First-principles data

Crystal, Theory, Remark, Bond dissociation energy D_0 [eV]
the gas-phase dissociation Ti(NMe2)2(OH)2 → Ti(NMe2)(OH)2 + NMe2, r2SCAN-D4//ωB97X-D3(BJ), not checked against measurements, 3.09